Simulation summary

| Crystal | Space group | Case | experimental value | Method | Ionization energy [eV] |
|---|---|---|---|---|---|
| α-quartz silica | P3221 | (0001) face, 10.9 Å film | SiO2 (amorphous): ionisation energy = 9.4 eV | PBE0@PBE | 10.2 |